Computed values

DD-PBE0 on HSE06 geometries gives a W substitutional on Hf (WHf) in o-HfO2 (space group Pca2_1) (charge -2, spin 1, about C1 symmetry, nucleus: Hf with 8 O at 2.03 to 2.76 Å, 3.7 Å from the atom with the most spin) (remark: this charge is never the stable one; the electron may be partly the host's own) a net spin within the atom's Voronoi cell of 0.008 electrons.
PBEsol on HSE06 geometries gives a F–Mg defect pair (FC–MgSi) in 4H-SiC (4H polytype, charge 0, spin 1/2, on the hexagonal site of C and the quasi-cubic site of Si, about C1 symmetry, nucleus: Si with 4 C at 1.88 to 1.89 Å, 2.92 Å from the atom with the most spin) (remark: this charge is never the stable one) a net spin within the atom's Voronoi cell of 0.021 electrons.